Simulation summary

LAK on r²SCAN geometries gives a Zn atom (bonded to 4 O; 3.99 Å from the defect) at interstitial H (charge -1; as a hydroxyl; nearest metals In at 2.6 Å, In at 2.8 Å, Zn at 2.8 Å, In at 2.9 Å and Zn at 3.0 Å) in amorphous 4:2:3 indium-gallium-zinc oxide (remark: such values missed their lab check; a learned potential made the glass; it may ionize in a larger cell; metals trap two of the electrons, and in HSE06 such forms are almost never as stable as charge +1) an electric quadrupole interaction constant C_Q(⁶⁷Zn) of -21.4 MHz.
HSE06 on r²SCAN geometries predicts that a Zn atom (bonded to 4 O at 1.92 to 2.04 Å) in low-density a-InGaZnO$_{4}$ (ρ = 5.53 g/cm³) (defect-free, quenched sample 2) (remark: such values missed their lab check; a learned potential made the glass) has an electric quadrupole interaction constant C_Q(⁶⁷Zn) of 17.7 MHz.
HSE06 on r²SCAN geometries gives a Zn atom (bonded to 5 O; to 4 O without the defect; 3.83 Å from the defect) at an O vacancy holding one H (charge -1; as H on metal; the missing O was bonded to 4 Zn; nearest metals Zn at 1.3 Å, Zn at 1.7 Å, Zn at 1.7 Å, Zn at 2.8 Å and In at 3.3 Å) in amorphous indium-zinc oxide (1:3 In:Zn) (remark: such values missed their lab check; a learned potential made the glass; it may ionize in a larger cell; metals trap two of the electrons, and in HSE06 such forms are almost never as stable as charge +1; includes a lasting rearrangement of the glass) an electric quadrupole interaction constant C_Q(⁶⁷Zn) of -11.1 MHz.
LAK on r²SCAN geometries gives a Zn atom (bonded to 4 O; 3.58 Å from the defect) at interstitial H (charge -1; as H on metal; nearest metals Ga at 1.6 Å, In at 2.2 Å, Zn at 3.2 Å, Zn at 3.3 Å and Zn at 3.3 Å) in amorphous 3:1:2 indium-gallium-zinc oxide (remark: such values missed their lab check; a learned potential made the glass; usually not the lowest form at this charge) an electric quadrupole interaction constant C_Q(⁶⁷Zn) of -27.5 MHz.
LAK on r²SCAN geometries gives a Zn atom (bonded to 4 O at 1.96 to 2.04 Å) in amorphous 1:1:2 indium-gallium-zinc oxide (defect-free, quenched sample 1) (remark: such values missed their lab check; a learned potential made the glass) an electric quadrupole interaction constant C_Q(⁶⁷Zn) of 9.7 MHz.
r2SCAN predicts that a Zn atom (with a share of the trapped electrons; neighbours O at 2.01, 2.04 and 2.08 Å; nearest metal Zn at 2.50 Å; 1.87 Å from the defect) at an O vacancy holding one H (charge -1; as H on metal; the missing O was bonded to 4 Zn; nearest metals Zn at 1.6 Å, Zn at 1.8 Å, Zn at 1.9 Å, Zn at 2.1 Å and Zn at 2.9 Å) in amorphous gallium-zinc oxide (1:2 Ga:Zn) (remark: such values missed their lab check; a learned potential made the glass; it may ionize in a larger cell; metals trap two of the electrons, and in HSE06 such forms are almost never as stable as charge +1) has an electric quadrupole interaction constant C_Q(⁶⁷Zn) of -16.5 MHz and an asymmetry parameter of the nuclear quadrupole interaction of 0.87.
r2SCAN predicts that a Zn atom (bonded to 3 O at 1.85 to 2.09 Å) in amorphous 2:1:3 indium-gallium-zinc oxide (defect-free, quenched sample 1) (remark: such values missed their lab check; a learned potential made the glass; the sign means little, as η is near 1) has an electric quadrupole interaction constant C_Q(⁶⁷Zn) of 45.3 MHz and an asymmetry parameter of the nuclear quadrupole interaction of 0.96.
LAK on r²SCAN geometries gives a Zn atom (bonded to 4 O; 3.15 Å from the defect) at an O vacancy holding one H (charge -1; as H on metal; the missing O was bonded to 1 In, 1 Ga and 1 Zn; nearest metals In at 1.7 Å, In at 2.0 Å, In at 2.3 Å, Zn at 2.3 Å and Zn at 3.7 Å) in amorphous 5:1:6 indium-gallium-zinc oxide (remark: such values missed their lab check; a learned potential made the glass; the structure isn't a minimum in HSE06; metals trap two of the electrons, and in HSE06 such forms are almost never as stable as charge +1) an electric quadrupole interaction constant C_Q(⁶⁷Zn) of 42.6 MHz.
LAK on r²SCAN geometries predicts that a Zn atom (bonded to 4 O at 1.96 to 2.04 Å) in amorphous indium-zinc oxide (1:5 In:Zn) (defect-free, quenched sample 1) (remark: such values missed their lab check; a learned potential made the glass) has an electric quadrupole interaction constant C_Q(⁶⁷Zn) of 25.9 MHz.
LAK on r²SCAN geometries gives a Zn atom (bonded to 4 O at 1.92 to 2.18 Å) in amorphous 1:3:2 indium-gallium-zinc oxide (defect-free, quenched sample 4) (remark: such values missed their lab check; a learned potential made the glass) an electric quadrupole interaction constant C_Q(⁶⁷Zn) of 35.1 MHz.
HSE06 on r²SCAN geometries predicts that a Zn atom (bonded to 4 O; 3.57 Å from the defect) at an O vacancy holding one H (charge +1; as H on metal; the missing O was bonded to 4 Zn; nearest metals Zn at 1.7 Å, Zn at 2.1 Å, Zn at 2.8 Å, Zn at 3.2 Å and Zn at 3.6 Å) in amorphous gallium-zinc oxide (1:5 Ga:Zn) (remark: such values missed their lab check; a learned potential made the glass; includes a lasting rearrangement of the glass; the sign means little, as η is near 1) has an electric quadrupole interaction constant C_Q(⁶⁷Zn) of -35.7 MHz.
HSE06 on r²SCAN geometries predicts that a Zn atom (neighbours O at 1.93, 2.01 and 2.03 Å; H at 1.67 Å; nearest metal Zn at 2.74 Å; 1.67 Å from the defect) at an O vacancy holding one H (charge +1; as H on metal; the missing O was bonded to 1 In, 1 Ga and 2 Zn; nearest metals Zn at 2.0 Å, Zn at 2.0 Å, Ga at 2.2 Å, In at 2.9 Å and Zn at 3.1 Å) in amorphous In-Ga-Zn oxide (In:Ga:Zn = 2:1:2) (remark: such values missed their lab check; a learned potential made the glass; includes a lasting rearrangement of the glass) has an electric quadrupole interaction constant C_Q(⁶⁷Zn) of 23.5 MHz and an asymmetry parameter of the nuclear quadrupole interaction of 0.33.
HSE06 on r²SCAN geometries predicts that a Zn atom (bonded to 5 O at 1.89 to 2.18 Å) in amorphous 4:1:1 indium-gallium-zinc oxide (defect-free, quenched sample 3) (remark: such values missed their lab check; a learned potential made the glass) has an electric quadrupole interaction constant C_Q(⁶⁷Zn) of -16.5 MHz.
r2SCAN gives a Zn atom (bonded to 4 O at 1.90 to 2.05 Å) in amorphous 1:1:4 indium-gallium-zinc oxide (defect-free, quenched sample 4) (remark: such values missed their lab check; a learned potential made the glass) an electric quadrupole interaction constant C_Q(⁶⁷Zn) of 18.5 MHz and an asymmetry parameter of the nuclear quadrupole interaction of 0.68.
HSE06 on r²SCAN geometries predicts that a Zn atom (bonded to 5 O; 3.78 Å from the defect) at interstitial H (charge -1; as H on metal; nearest metals Zn at 1.7 Å, Zn at 1.9 Å, Ga at 2.4 Å, Ga at 3.2 Å and Zn at 3.3 Å) in amorphous gallium-zinc oxide (1:1 Ga:Zn) (remark: such values missed their lab check; a learned potential made the glass; usually not the lowest form at this charge; the sign means little, as η is near 1) has an electric quadrupole interaction constant C_Q(⁶⁷Zn) of -15.5 MHz.
LAK on r²SCAN geometries gives a Zn atom (bonded to 4 O at 1.92 to 2.13 Å) in amorphous 2:1:1 indium-gallium-zinc oxide (defect-free, quenched sample 6) (remark: such values missed their lab check; a learned potential made the glass; the sign means little, as η is near 1) an electric quadrupole interaction constant C_Q(⁶⁷Zn) of 27.2 MHz.